First-principles data

When polar Pca2₁ ZrO$_{2}$ with cation-site Sc and anion-site F fractions of 6.25% and 3.12% respectively (zero external stress, one special quasi-random Zr$_{30}$Sc$_{2}$O$_{62}$F$_{2}$ cell, domain-wall-free switching with interchange of the spacer and polar layers) is calculated with HSE06 on r2SCAN+rVV10 geometries (remark: the band's highest image may be no saddle; another path to the same state is lower), the computed band gap (at the transition state) is 6.19 eV.
We ran RPBE on r2SCAN geometries on an extra Ir atom in amorphous Pd80Si20 (relaxed from the largest voids, mean over sites) (remark: not checked against measurements; a learned potential made the glass) and found that its solution energy relative to bulk Ir is 0.98 eV.
When gaseous Nb(NtBu)(OH)2⁻ (anion of: (tert-butylimido)dihydroxoniobium) is calculated with ωB97M-V//ωB97X-D3(BJ), the ground-state multiplicity is 1.
When the elementary step Al(C$_{2}$H$_{5}$)$_{3}$I* → Al(C$_{2}$H$_{5}$)$_{2}$I* + C$_{2}$H$_{5}$* on θ-CuAl$_{2}$(001) with Al termination is calculated with harmonic transition-state theory on optB88-vdW//rev-vdW-DF2 (remark: the same calculation in rev-vdW-DF2 missed its lab check on barriers; the saddle is mainly another motion than the bond's breaking), the base-10 logarithm of the forward reaction rate constant in s⁻¹ at 200 °C is 8.1, the base-10 logarithm of the forward reaction rate constant in s⁻¹ at 300 °C is 8.8, the base-10 logarithm of the forward reaction rate constant in s⁻¹ at 400 °C is 9.3 and the log10 of the backward rate constant in site⁻¹ s⁻¹ at 300 °C and unit coverages is 4.6.
When monoclinic (P21/c) ZrO2 with Ce on 12.5% of the cation sites (stress-free, one quasi-random Zr28Ce4O64 cell) is calculated with r2SCAN+rVV10, the one third of the trace of the static dielectric tensor at fixed strain is 21.5, the lowest principal static dielectric constant at constant strain is 18.7, the second-largest principal static permittivity at constant strain is 21.7 and the largest principal static dielectric constant at fixed strain is 24.0.
When a Ga atom (bonded to 4 O; 2.40 Å from the defect) at an O vacancy (charge +2; the missing O was bonded to 2 In and 2 Ga; nearest metals In at 2.1 Å, Ga at 2.4 Å, Ga at 2.5 Å, In at 2.5 Å and Ga at 3.6 Å) in a-In-Ga-O (cation ratio In:Ga = 1:2) is calculated with DFT-r2SCAN (remark: not checked against measurements; a learned potential made the glass; without the cell's charged background, about 0.2 eV higher per unit of positive charge; with the core hole its sign may differ), the initial-state Ga 1s core-level binding energy shift relative to the Ga average in the defect-free film is 0.21 eV and the Ga 1s binding energy shift in the initial-state approximation, relative to the same atom without the defect is 0.50 eV.
When SiCl$_{3}$N(CH$_{3}$)$_{2}$* → N(CH$_{3}$)$_{2}$* + SiCl$_{3}$* on Si-terminated tetragonal MoSi$_{2}$(112) is calculated with harmonic transition-state theory on r2SCAN+rVV10//rev-vdW-DF2 (remark: the same calculation in rev-vdW-DF2 missed its lab check on barriers; a lower path, on which other bonds change too, may exist; only an estimate, as no saddle converged), the base-10 logarithm of the forward reaction rate constant in s⁻¹ at 200 °C is 1.2, the base-10 logarithm of the forward reaction rate constant in s⁻¹ at 300 °C is 3.3, the base-10 logarithm of the forward reaction rate constant in s⁻¹ at 400 °C is 4.9, the log10 of the backward rate constant in site⁻¹ s⁻¹ at 300 °C and unit coverages is -5.9 and the log10 of the fraction of gas-phase collisions with the surface that lead to reaction at 300 °C is -6.6.
When MoF$_{6}$(cr) (Pnma molecular crystal, 4 f.u. per primitive cell) is calculated with PBE0-D4//rev-vdW-DF2 (remark: the same calculation in rev-vdW-DF2 missed its lab check on differences between like compounds; melting and decomposition are ignored; the volume may be wrong, to judge by measurements), the log₁₀(P$_{sat}$/Pa) at -175 °C is -4.6, the log₁₀(P$_{sat}$/Pa) at -125 °C is 1.5, the log₁₀(P$_{sat}$/Pa) at -75 °C is 4.5, the log₁₀(P$_{sat}$/Pa) at 25 °C is 7.4 and the sublimation temperature T$_{sub}$ at a vapour pressure of 1 mmHg is 156 K.
When the gas-phase ion-pair formation e⁻ + 1-C4H8 → CH2CHCH2CH2⁺ (rearranged) + H⁻ + e⁻ (parent molecule: 1-butene) is calculated with PBE0-D3(BJ)//ωB97X-D3(BJ) (remark: not checked against measurements), the thermochemical threshold E$_{th}$(0 K) is 10.21 eV.
When H atoms randomly occupying interstitial sites in cubic copper (Cu) (Fm$\bar{3}$m) (defect-to-lattice-site ratio 12.0:100) is calculated with r2SCAN on PBEsol geometries, the density of states at the Fermi level is 0.24 states/(eV atom).
We ran r2SCAN + Boltzmann transport with a constant mean free path on L12 ZrRh3 (Pm-3m) (r2SCAN structure) (remark: this method missed its lab check) and found that its normal Hall coefficient at 295 K (low field, negative for n-type conduction) is 1.15 ×10⁻¹⁰ m³/C.
We ran r2SCAN on r2SCAN+rVV10 geometries on the adsorbed product of the step OH* + CF3COOH → O2CCF3* + H2O on hydroxyl-covered monoclinic HfO$_{2}$($\bar{1}$11) with OH densities of 2.3 nm⁻² (terminal) and 2.3 nm⁻² (bridging) (0.76 nm⁻² coverage) (remark: the product may have lower forms) and found that its ΔVL on adsorption with respect to the adsorbate-free substrate is 0.26 eV.
When random substitution of silicon by chromium in cubic trichromium silicide (Cr$_{3}$Si) (Pm$\bar{3}$n) (concentration 25% on the silicon sublattice, 6.2 per 100 sites overall) is calculated with DFT-PBEsol, the r.m.s. atomic displacement √⟨u²⟩ relative to the lattice sites is 0.01 Å and the largest principal strain against the perfect crystal at equal volume (in any cell, uncertain by up to 2 points) is 0.0 %.
We ran DFT-r2SCAN on an In atom (neighbours O at 2.15, 2.18, 2.18, 2.26 and 2.30 Å; H at 1.89 Å; nearest metal Ga at 3.02 Å; 1.89 Å from the defect) at interstitial H (charge -1; as H on metal; nearest metals In at 1.9 Å, In at 1.9 Å, Ga at 2.8 Å, Ga at 2.8 Å and Zn at 3.2 Å) in amorphous InGaZnO$_{4}$ (remark: such values missed their lab check, which had only other elements; a learned potential made the glass; usually not the lowest form at this charge; includes a lasting rearrangement of the glass) and found that its ¹¹⁵In quadrupolar coupling constant C_Q is 112 MHz and its EFG asymmetry parameter η is 0.03.
When anatase TiO$_{2}$ co-doped with 1 Ca on Ti and 2 F on O sites per 16 formula units (most favorable arrangement found, no external stress) is calculated with DFT (LDA) (remark: the same calculation in r2SCAN+rVV10 missed its lab check; the rutile cell can't hold a distortion that may lower it; these methods wrongly put other TiO2 phases below rutile), the ΔE vs. rutile is -44.2 meV per formula unit.
When wurtzite Al$_{0.75}$Sc$_{0.25}$N in which Ca replaces 4.17% of the cations and O replaces 4.17% of the anions (no applied stress, one SQS realization with cell contents Al$_{34}$Sc$_{12}$Ca$_{2}$N$_{46}$O$_{2}$) is calculated with r2SCAN+rVV10, the open-circuit LA velocity along c, v$_{L}$^D is 9.15 km s⁻¹.
When a Cu interstitial in monoclinic HZO (HfZrO$_{4}$) (P2$_{1}$) (ordered alloy) is calculated with DD-RSH-CAM (remark: a lower state may be missing; the carriers may be the host's own; less sure for a partly filled d or f shell; this method missed its lab check), the (3+/2+) thermodynamic transition level above the valence band edge is 0.87 eV, the (3+/2+) thermodynamic transition level below the conduction band edge is 5.87 eV, the (2+/+) thermodynamic transition level above the valence band edge is 3.54 eV, the (2+/+) thermodynamic transition level below the conduction band edge is 3.20 eV, the (+/−) thermodynamic transition level above the valence band edge is 5.40 eV and the (+/−) thermodynamic transition level below the conduction band edge is 1.34 eV.
When L10 TiGa (P4/mmm) (r2SCAN structure) is calculated with LAK + Boltzmann transport with a constant relaxation time (remark: the same calculation in r2SCAN missed its lab check on Hall coefficients for a constant mean free path), the ordinary R$_{H}$ (B ∥ a, B → 0, 295 K) is -0.702 ×10⁻¹⁰ m³/C, the R$_{H}$ (ordinary, B → 0, B ∥ c, T = 295 K, negative if electron-like) is -0.560 ×10⁻¹⁰ m³/C and the low-field ordinary Hall constant at 295 K, averaged over field directions (positive if hole-like) is -0.654 ×10⁻¹⁰ m³/C.
When the reaction Hf(NEtMe)4 → Hf(NEtMe)3* + NEtMe* (dissociative adsorption) on bare Si(100), with buckled dimers (p(2×2)) (1.18 nm² cell) is calculated with RPBE//r2SCAN+rVV10 (remark: r2SCAN+rVV10 missed its lab check on barriers; a higher saddle may lie on the way; a lower path may exist; crowded by its periodic images; the saddle may be that of another motion), the surface reaction barrier from the adsorbed reactant, E$_{act}$ is 1.60 eV and the energy of the transition state above the separated reactants is 0.55 eV.
When an unsupported (011) nanosheet comprising 8 cationic layers of orthorhombic Pca21-ZrO$_{2}$ (polar axis [001], adsorbates: F⁻ (positive face) and H⁺ (negative face), 1 each per 38 Å²) is calculated with r2SCAN+rVV10 (remark: not checked against measurements), the mean bond length of F bound to 1 cation (at the polarization's positive face) is 1.91 Å, the mean Bader charge of F bound to 1 cation (at the polarization's positive face) is -0.70 e, the mean cation–O bond length for 2-coordinate O on the positively polarized surface is 1.99 Å, the mean QTAIM charge of O with 2 nearest-neighbour cations at the polarisation's positive face is -1.25 e, the mean cation–O bond length for 3-coordinate O on the positively polarized surface is 2.11 Å and the mean QTAIM charge of O with 3 nearest-neighbour cations at the polarisation's positive face is -1.30 e.
We ran PBE0-D3(BJ)//ωB97X-D3(BJ) on the gas-phase dissociative electron attachment e⁻ + GaMe2Br → GaMeBr⁻ + CH3 (remark: not checked against measurements) and found that its thermochemical threshold E$_{th}$(0 K) is 1.20 eV.
We ran PBEsol + transition-state theory with r2SCAN vibrations on an Al-site vacancy in cubic purple plague (AuAl$_{2}$) (Fm$\bar{3}$m) (remark: the same calculation in r2SCAN missed its lab check on diffusion in compounds) and found that its log10(D$_{defect}$ / cm² s⁻¹) at 300 °C is -9.8.
When H_i defect in amorphous In-Ga-Zn oxide, cation ratio In:Ga:Zn = 1:1:2 (averaged over sites) is calculated with DFT-HSE06 (remark: a learned potential made the glass; not checked against measurements; leaves out levels buried in the valence band, so may be too shallow; some of its traps are shallow in r2SCAN, and may ionise in a larger cell), the filled Kohn-Sham defect level relative to the conduction band minimum (charge -1, as a hydroxyl beside two trapped electrons) is -0.79 eV.
When Zn-Zr co-doped wurtzite AlN with 8.33% Zn and 8.33% Zr on the cation sites ((0001) film, equibiaxial strain -3%, one SQS realization, cell contents Al$_{40}$Zn$_{4}$Zr$_{4}$N$_{48}$) is calculated with r2SCAN+rVV10 (remark: not checked against measurements), the a-axis lattice parameter is 3.070 Å and the cell parameter c is 5.115 Å.